crystal & space group & case & functional & remark & surface energy [J/m2] \\
\hline
NiAs-type chromium(II) telluride (11-20) surface & P6$_{3}$/mmc & 8.1 Å thick film & DFT-LDA & doubtful: it includes the strain energy of another functional's geometry & 0.8 \\
Ga2AlNP2 & Imm2 & (100) surface, 3.6 Å film & DFT (PBE) & doubtful: it includes the strain energy of another functional's geometry & 0.6 \\
copper diselenide (CuSe$_{2}$) & Pa-3 & (110) facet, 4.4 Å thick film & DFT (PBE) & - & 0.2 \\
hcp technetium (10-10) surface & - & 11.8 Å thick film & vdW-DF & - & 2.5 \\